## TiAu4 (I4/m), neutral Au vacancy, Au-rich
r2SCAN results
unrelaxed formation energy: 0.98 eV
change of net moment: 0.2 μB